Computed values

* tetragonal PbHg₃Li₄ [P4/mmm, tetragonal], pair: Hg Pb: PET-MAD, in a cluster expansion on structures that the potential relaxed and DFT didn't (remark: not scaled to DFT) fractional antisite occupancy at 1000 K from a cluster expansion fitted to a machine-learning interatomic potential and scaled to DFT 75 %, ordering energy ΔE_ord (CE of a machine-learned interatomic potential, with scaling to DFT) -1 meV per atom
* trigonal Zr₂HfC₃ [P-3m1, trigonal], pair: Hf Zr: PET-MAD, in a cluster expansion on structures that the potential relaxed and DFT didn't (remark: not scaled to DFT) fractional antisite occupancy at 1000 K from a cluster expansion fitted to a machine-learning interatomic potential and scaled to DFT 66.7 %, ordering energy ΔE_ord (CE of a machine-learned interatomic potential, with scaling to DFT) 0.0 meV per atom